Simulation summary

Within HSE06, Ti2Sn2Te3SSe4 (P1) is found to have a lowest ω_opt(Γ) (< 0 if imaginary) of 30.96 cm^-1.
Within PBEsol, PoAlGaTe4 (I-4) (remark: without LO-TO splitting) is found to have a maximum zone-center phonon frequency (no LO-TO splitting) of 316 cm^-1.
Ga4N2PSb (Cm) was studied in N12 (remark: doubtful: it includes the strain energy of another functional's geometry), where its E_f equals 0.02 eV/atom.
Within r2SCAN+SOC, Cd4HgSSe4 (R3m) is found to have a hole effective mass (harmonic mean over directions) of 0.149 mₑ.
Rb2NaTeH (P4/mmm) was studied in PET-OMat-S (machine-learned potential), where its average volume per atom equals 32.2 Å3/atom.
Within GFN1-xTB (tight binding), zinc blende beryllium selenide (under biaxial strain of +1% in the (001) plane) is found to have an energy difference ΔE with respect to the unstrained lattice of 1.766 meV atom⁻¹ and an average in-plane stress (tensile positive) of 1.627 GPa.
Within r²SCAN, Ba3As2Bi (P-62m) is found to have an average volume per atom of 39.7 Å3/atom.
Within HLE17, MgCd2S3 (P-3m1) ((0001) in-plane biaxial strain of -1.5%, no out-of-plane cell relaxation) is found to have a calculated bandgap energy of 1.82 eV.
Within PBEsol, Na2AcLuS4 (P2/m) is found to have a hole effective mass (harmonic mean over directions) of 0.621 mₑ, a Voigt–Reuss–Hill shear modulus of 26.56 GPa, a VRH Young's modulus of 66.19 GPa, a Poisson's ratio (Voigt–Reuss–Hill average) of 0.246 and a speed of sound (longitudinal, polycrystalline) of 3.974 km s⁻¹.
Within HSE06, YCuTeS (Cm) is found to have an average volume per atom of 24.4 Å3/atom.
Within PBEsol, CaHfN2 (I41/amd) is found to have an E_f of -1.66 eV/atom.
Ta3Mo3Sb2 (R32) was studied in r²SCAN, where its room-temperature resistivity equals 29.4 μΩ·cm.
Within PBEsol, Ni5In (Cmmm) is found to have a lowest ω_opt(Γ) (< 0 if imaginary) of 130.6 cm^-1.
Within SevenNet-0 (machine-learned potential), TaAlPt3 (Cmcm) is found to have a lowest ω_opt(Γ) (< 0 if imaginary) of -34.63 cm^-1.
Au2GeSe3 (Cc) was studied in MACE-MPA-0 (machine-learned potential), where its average volume per atom equals 26.0 Å3/atom.
Within PBEsol, LuScSi2O7 (C2) is found to have an average volume per atom of 11.9 Å3/atom.